Compound & Space group & Case & Method & Remark & Result \\
\hline
ordered Hg0.5Zn0.5S & P3m1 & +3% uniaxial strain along [11-20] & HSE06@PBE & - & calculated band gap 1.4 eV \\
Hf1 S4 Sn1 & Imma & -2.25% biaxial strain in the (010) plane & PBE & - & maximum first-shell Sn–neighbour separation r_max 2.629 Å; ε_zz (z normal to the (010) plane) 1.279 % \\
Mn2 Ni1 Pt1 & P4/mmm & - & RPBE & not the ground state; doubtful: it relaxed to a cell whose proportions differ from the given one's by over 8% & net magnetization 2.3 μ_B/atom \\
Al1 In1 N6 Sc3 Y1 & Pmm2 & +0.8% uniaxial strain along [100] & MACE-MPA-0 (machine-learned potential) & - & strain-induced change in total energy 0.796 meV/atom; uniaxial stress (tension positive) 2.683 GPa \\